DFT results

initially clean RuAl(110) after adsorption of 16.0 F atoms per nm², surface unit cell of 1.00 nm² | r2SCAN+rVV10 (remark: a rebuilt layer, which a real surface needn't reach; r2SCAN+rVV10's magnetism here may be an artefact) | mean Bader charge before modification of surface Al bonded to 1 F of the added atoms 1.72 e | mean QTAIM (Bader) atomic charge of surface Al in the modified surface, 1 added F attached 2.00 e | average initial length of the Al–Ru back bonds left unbroken by the modification, for surface Al atoms that bond to 1 added F 2.571 Å | mean Al–Ru back-bond length after modification, intact back bonds of surface Al bonded to 1 added F 2.550 Å
Ta-for-Hf substitution at the (010)-plane 180° ferroelectric domain wall in o-phase (Pca2_1) Hf0.5Zr0.5O2, tetragonal pattern preserved, polar layers aligned, layered cation ordering alternating along c, charge state +1, defect at (0, 0, 0) in the nonpolar parent cell, one defect per 53 Å² of wall area, wall motion with O remaining inside its cation tetrahedron | r2SCAN+rVV10 (remark: not checked against measurements; uncorrected for its images' field, which can attract the wall) | barrier to the wall stepping through the defect in the more favourable direction 0.282 eV | energy barrier for the DW to step through the point defect, hard direction of motion 0.340 eV | highest overall energy barrier for domain-wall motion past the defect in the easier direction 0.346 eV | maximum cumulative energy rise as the domain wall passes the defect, harder direction 0.346 eV
hydrogen atom adsorbed on the (110) surface of copper, H at 1.8 at./nm², strongest binding site | rev-vdW-DF2 | max. host atom displacement 0.12 Å | host-lattice distortion energy E_dist 0.04 eV
wurtzite GaN with 16.7% Y on the cation sublattice, (0001) thin film under +1% biaxial strain, one quasirandom Ga40Y8N48 supercell | r2SCAN+rVV10 (remark: not checked against measurements) | static dielectric constant in the c-plane, strain-clamped 10.90 | static dielectric tensor component ε_33 at fixed strain 12.94
transition state in the aqueous cleavage of the Al-O bond of Al(OH)F(H2O)-OAl(OH)2(H2O) (a cluster model of Al2O3) by acid hydrolysis with H3O⁺, 3 further explicit waters, etchant at 1 mol/L, hydrolysis; at this point: Al-O breaks | B3LYP-D4/C-PCM | aluminum–oxygen separation along the bond to the leaving group 2.897 Å | imaginary frequency magnitude 91 1/cm
Hf2Si2O5N2 with an amorphous structure, reaction Hf-N + H2O → Hf-OH + H-N of one molecule with one Hf-N bond, at one 2.12 Å bond picked as typical, with the attacked Hf bonded to 3 O and 2 N, and the leaving N to 1 Si and 2 Hf at angles of 99° and 135° to the bond, at the transition state | r2SCAN+rVV10 (remark: a learned potential made the glass; the attacked bond doesn't fully break) | Bader charge on Hf at the site of attack 2.58 e | QTAIM charge of the leaving N atom -1.91 e | QTAIM charge of the molecule's O atom -1.32 e | Bader charge on the transferred H atom 0.56 e
NbN [P-6m2, No. 187], vacancy-mediated copper diffusion, occupying the N lattice site, associated with a missing N atom | r2SCAN meta-GGA | Q_Bader(Cu), lowest-energy state -0.91 e | local magnetic moment on Cu in the most stable configuration 0.0 μB | relaxation volume in the lowest-energy state 9.8 Å3 | nearest copper-niobium separation in the lowest-energy state 2.29 Å | nearest copper-nitrogen separation in the lowest-energy state 2.88 Å
OH/H-terminated Si(100)-(2×1) (one of each per dimer, all OH on the same side of the dimer row), band of the antisymmetric C-H stretch of CH3 bonded to Si (6 modes per cell) at the reacting site after the step O-H* + SiMe3(NMe2) → O-SiMe3* + HNMe2, 1.2 nm² supercell | r2SCAN+rVV10 (remark: the product may have lower forms) | average length of the bonds undergoing the stretching vibration 1.094 Å | Cartesian interatomic force constant along the bond 30.1 eV/Å²
gas-phase dissociation InH(NEt2) → InH + NEt2 | r2SCAN-D4//ωB97X-D3(BJ) (remark: not checked against measurements) | D_0 1.08 eV
glassy InGaZnO4, In atom (bonded to 5 O; to 4 O without the defect; 3.68 Å from the defect) at interstitial H (charge -1; as a hydroxyl; nearest metals Ga at 2.4 Å, In at 2.6 Å, Ga at 2.7 Å, Zn at 2.8 Å and In at 3.3 Å) | r2SCAN meta-GGA (remark: not checked against measurements; a learned potential made the glass; it may ionize in a larger cell; metals trap two of the electrons, and in HSE06 such forms are almost never as stable as charge +1; without the cell's charged background, about 0.2 eV higher per unit of positive charge; with the core hole its sign may differ) | In 1s XPS binding energy shift (initial-state approximation) referenced to the mean of all In sites in the defect-free film -0.09 eV | initial-state contribution to the In 1s binding energy shift, referenced to the same atom with no defect present 0.05 eV
gaseous AlMe2(NH2), name: amidodimethylaluminium | B2GP-PLYP-D3(BJ)//ωB97X-D3(BJ) (remark: not checked against measurements; more diffuse functions might bind the anion more; the ion is at best metastable) | adiabatic EA -0.35 eV | VDE (anion) 0.22 eV
wurtzite AlN [P63mc], Mg on Al's site, charge 0, spin 1/2, about C3v symmetry, nucleus: N with 3 Al at 1.91 Å and 1 Mg at 2.25 Å, with the most spin | HSE06 hybrid DFT | ¹⁴N principal hyperfine coupling constant (smallest in magnitude) -14.4 MHz | ¹⁴N principal hyperfine coupling constant (middle by magnitude) -14.4 MHz | largest-magnitude principal value of the ¹⁴N hyperfine tensor 79.4 MHz | core spin-polarisation contribution to the ¹⁴N Fermi contact term -31.1 MHz